Calculated properties

Crystal, Space group, Case, experimental value, Functional, Remark, Formation energy E_f [eV]
MoW3Se4Te4, "P3m1, no. 156", "neutral vacant W site (Va_W) (next to 6 Se), 36-atom host supercell, chemical potentials taken from the elemental phases", -, PET-OMat-S (machine-learned potential), doubtful: it includes the strain energy of another functional's geometry, 3.76
Pt2Ge, "P31m, no. 157", "neutral vacant Ge site (Va_Ge) (site 1 of 2), Pt-rich environment, 27 atoms per supercell", -, PBEsol, -, 1.60
CuInSn2O6, R3, "neutral Cu vacancy, 40-atom cell, from the pure elements", -, PBE, -, 0.14
W2C, "P-31m, no. 162", "neutral vacant C site (Va_C) (site 1 of 2), C-rich environment, 27 atoms per supercell", -, PBEsol, -, 0.48
rhombohedral Sb, "R-3m, no. 166", "neutral lattice vacancy (Va_Sb), -2% biaxial (0001) strain, 32-atom supercell, elemental reference states", "Sb (rhombohedral, R-3m): vacancy formation energy = 1.4 eV", MACE-MPA-0 (machine-learned potential), doubtful: it relaxed to a cell whose proportions differ from the given one's by over 8%, 1.07
ordered CdSe0.5Te0.5, "R3m, no. 160", "neutral Cd-on-Te antisite (Cd_Te) (site 2 of 2), 32-atom host supercell, chemical potentials taken from the elemental phases", -, PBEsol, doubtful: it includes the strain energy of another functional's geometry, 2.66
diamond cubic Si, Fd-3m, "neutral Si vacancy, 32-atom cell, from the pure elements", "Si (Fd-3m): vacancy formation energy = 3.95 eV (single crystal, from unified metal diffusion and crystal growth defect data)", spline MEAM (force field), -, 3.83
ordered Zr0.5Ti0.5C, "R-3m, no. 166", "neutral Ti-on-Zr antisite (Ti_Zr), 28-atom host supercell, chemical potentials taken from the elemental phases", -, PBE, -, 0.19
YIn3N4, Pm-3m, "neutral N vacancy (next to 4 In and 2 Y), 32-atom cell, from the pure elements", -, PET-OMat-S (machine-learned potential), -, 1.15
spinel CdCr2Se4, Fd-3m, "neutral Cd-on-Cr antisite, 28-atom cell, from the pure elements", -, PET-OMat-S (machine-learned potential), -, 0.92
Ge2SiN4, "Cc, no. 9", "neutral vacant N site (Va_N) (site 2 of 4), 28-atom host supercell, chemical potentials taken from the elemental phases", -, r2SCAN, -, 3.57
MgHg2Te3, "P3m1, no. 156", "neutral Hg-on-Mg antisite (Hg_Mg), 24-atom host supercell, chemical potentials taken from the elemental phases", -, MACE-MPA-0 (machine-learned potential), -, 1.43
ordered Al0.25In0.75P, "P-43m, no. 215", "neutral P-on-In antisite (P_In), 32-atom host supercell, chemical potentials taken from the elemental phases", -, SevenNet-l3i5+D3(BJ) (machine-learned potential), -, 1.46
Si3C, P-4m2, "neutral Si vacancy (next to 4 Si), 32-atom cell, Si-rich", -, PBE, -, -0.78
PdMn, "Pm-3m, no. 221", "neutral vacant Pd site (Va_Pd), Mn-rich environment, 32 atoms per supercell", -, PET-OMat-S (machine-learned potential), -, 1.32
B12P6As3BiSb2, "Pm, no. 6", "neutral vacant B site (Va_B) (site 7 of 9), 24-atom host supercell, chemical potentials taken from the elemental phases", -, PET-MAD-S 1.6 (machine-learned potential), -, 1.00